According to DFT-r2SCAN, CuSi2P3 [Cc, no. 9] has a calculated band gap of 0.52 eV.

At the r2SCAN+U level, CaMn(CO3)2 [R-3] shows a net spin moment of 0.00 μB per atom.

At the DFT-r2SCAN level, the NiCu2Zn2 (105) surface [I4/mmm, no. 139] (remark: on (105), nearest to Ni) shows a r2SCAN activation energy for H2 dissociation from the gas phase of 0.07 eV.

At the DFT-HSE06 level, Sr8Sb5Br [I-4, no. 82] shows a calculated band gap of 1.57 eV.

At the DFT-r2SCAN level, NaBiO3 (sodium bismuthate) [R3c, no. 161] shows an elastic shear modulus of 63 GPa and an E of 159 GPa.

At the r2SCAN+rVV10 level, CeNi3 [R-3m, no. 166] (remark: the magnetic order is undecided) shows a net spin moment of 0.02 μB per atom.

At the DFT-r2SCAN level, the (31-1) surface of Rb2MgZn2Si2H10 [C2/c] shows a surface energy per unit area of 0.29 J/m2.

At the RPBE level, the (111) surface of L12 Pt3Sn [Pm-3m] (slab: large) shows a RPBE-calculated hydrogen adsorption energy ΔE_H* of -0.51 eV, a ΔE_ads(CO) at the RPBE level of -1.50 eV and a relative adsorption energy Ead(H) − Ead(CO) at the RPBE level of 0.99 eV.

At the DFT-HSE06 level, Na2HfO3 (sodium hafnate) [C2/m, no. 12] shows a calculated lowest direct bandgap of 6.49 eV and a calculated band-gap energy (incl. SOC) of 6.44 eV.

At the DFT-PBEsol level, the AuMoN2 (10-10) surface [P63/mmc, no. 194] shows a WF of 5.15 eV.

At the DFT-HSE06 level, CuCdGeO4 [P21/c, no. 14] shows a ΔEf of -1.27 eV per atom.

At the DFT-HSE06 level, Mg2ScAlO5 [R3m, no. 160] shows a calculated lowest direct bandgap of 5.71 eV.

At the r2SCAN+rVV10 level, CuAsTe [Pnma, no. 62] shows a compression modulus of 63 GPa.

According to rev-vdW-DF2, BiMg2ZnTe5 [P3m1] has a ρ_calc of 5.29 g/cm^3, an E_compound − E_competing phases of 122 meV atom⁻¹ and an electronic density of states at the Fermi level N(EF) of 0.30 per eV per atom.

At the DFT-HSE06 level, PbMgTeO6 [P42nm, no. 102] shows a calculated band gap of 1.99 eV.

According to DFT-HSE06, CaAl2Te2S2 [R-3m, no. 166] has a calculated lowest direct bandgap of 3.31 eV and a calculated band-gap energy (incl. SOC) of 2.94 eV.

According to DFT-HSE06, YAl3C3 [P63/mmc] has a calculated lowest direct bandgap of 1.71 eV and a calculated band-gap energy (incl. SOC) of 0.60 eV.

At the r2SCAN+rVV10 level, CuNb7S16 [P2/c, no. 13] shows a ρ_calc of 4.39 g/cm^3, an E_compound − E_competing phases of 58 meV atom⁻¹, a cohesive energy of 5.26 eV per atom and an electronic density of states at the Fermi level N(EF) of 0.22 per eV per atom.

According to DFT-r2SCAN, PrH2 [Fm-3m] (no spin) has a ΔEf of -0.72 eV per atom. Measurements on PrH2 (Fm-3m) find a formation enthalpy of -200 kJ/mol (single crystal, 298 K).

According to r2SCAN+rVV10, HgZn3Se3S [Cm, no. 8] has a mean atomic volume of 23.1 Å³ per atom.

At the r2SCAN+rVV10 level, SrMg2As2 [P-3m1, no. 164] shows a compression modulus of 54 GPa.

According to HSEsol, a neutral O vacancy in BaSrAlTaO6 [F-43m, no. 216] (μ_O at the O-rich limit) has a defect formation enthalpy ΔHf of 6.91 eV.

At the DFT-r2SCAN level, KHf6N8 [P2/m, no. 10] shows a net spin moment of 0.00 μB per atom.

According to DFT-r2SCAN, the (001) surface of PtRhSbTe3 [P21] (slab: large) has a r2SCAN Ead(OH) of 0.63 eV, a r2SCAN Ead(OOH) of 3.88 eV and a r2SCAN adsorption energy difference (OH minus OOH) of -3.25 eV.